H3Se2 (P1, triclinic), under an applied pressure of 1 GPa
functional: TASK
remark: doubtful
hole mass (harmonic mean over directions): 1.359 m_e

CuPt-ordered GaP0.5As0.5, under an applied pressure of 0.5 GPa
functional: r²SCAN
hole mass (harmonic mean over directions): 0.177 m_e

SnReF6 (R-3, rhombohedral)
functional: HSE06
hole mass (harmonic mean over directions): 2.477 m_e
largest spin moment on one atom: 2.698 μB

YAuO2 (P6_3/mmc, hexagonal), +1.5% uniaxial strain parallel to [11-20]
functional: AM05
hole mass (harmonic mean over directions): 0.795 m_e

C5H5NO3S (P2_1/c, monoclinic), under an applied pressure of 1.5 GPa
functional: r²SCAN+D3(BJ)
remark: doubtful
hole mass (harmonic mean over directions): 8.476 m_e

Y2SiMoO8 (I-4, tetragonal)
functional: r²SCAN
remark: doubtful
hole mass (harmonic mean over directions): 4.115 m_e

La2FeAlO6 (C2/m, monoclinic), (001)-plane biaxial strain: +3%
functional: PBEsol
remark: doubtful
hole mass (harmonic mean over directions): 1.730 m_e

In2MoWN6 (R3, rhombohedral)
functional: r²SCAN
hole mass (harmonic mean over directions): 0.923 m_e
median energy of the optical transitions: 4.112 eV

C6H14P4O4Te2 (P-1, triclinic)
functional: rVV10
hole mass (harmonic mean over directions): 1.983 m_e
shear modulus (Hill average): 4.66 GPa
Young's modulus (Hill average): 12.20 GPa
Poisson's ratio (Hill average): 0.310

Cu2HgAl2S5 (Cc, monoclinic)
functional: r²SCAN
hole mass (harmonic mean over directions): 0.578 m_e

C4H10N4S2 (P-1, triclinic), under an applied pressure of 4 GPa
functional: rVV10
remark: doubtful
hole mass (harmonic mean over directions): 1.964 m_e

C17H10N5O8Se4 (P-1, triclinic), lattice parameters set to C17H10N5O8S4 values
functional: PBEsol+D3(BJ)
hole mass (harmonic mean over directions): 1.991 m_e

Li2TaNbO6 (Imm2, orthorhombic)
functional: AM05
hole mass (harmonic mean over directions): 1.651 m_e

Ag2HfSO6 (R3, rhombohedral)
functional: r²SCAN
hole mass (harmonic mean over directions): 1.663 m_e
median energy of the optical transitions: 8.373 eV

Rb2MnBr4 (Fmmm), -2% uniaxial strain along [001]
functional: PBEsol
hole mass (harmonic mean over directions): 1.307 m_e
largest spin moment on one atom: 4.178 μB
energy relative to the unstrained cell: 1.389 meV/atom
uniaxial stress, positive in tension: -0.643 GPa

PbMgZn2Te4 (P3m1)
functional: LDA
hole mass (harmonic mean over directions): 0.495 m_e

C7H6ClN3O4S2 (P1, triclinic), (001)-plane biaxial strain: +1.5%
functional: HSE06+D3
remark: doubtful
hole mass (harmonic mean over directions): 5.204 m_e

NaF5 (I4_1/amd, tetragonal)
functional: PBEsol
hole mass (harmonic mean over directions): 0.756 m_e

CH3Br (P21/c)
functional: SOGGA11
remark: doubtful
hole mass (harmonic mean over directions): 4.147 m_e

C2H14F4O5SZr (P-1, triclinic)
functional: rVV10
remark: doubtful
hole mass (harmonic mean over directions): 7.132 m_e

ordered Mg0.25Zn0.75O (Pmc2_1, orthorhombic)
functional: LDA
hole mass (harmonic mean over directions): 0.756 m_e

In2PbZnCl6 (R-3, rhombohedral), lattice parameters set to In2PbMnCl6 values
functional: r²SCAN
hole mass (harmonic mean over directions): 2.029 m_e

Hf3Si3N8 (R3, rhombohedral)
functional: MS2
hole mass (harmonic mean over directions): 1.570 m_e

LiNbO3-type ZnSnO3 (R3c), +0.75% biaxial strain in the (11-20) plane
functional: HSE06
remark: doubtful
hole mass (harmonic mean over directions): 2.334 m_e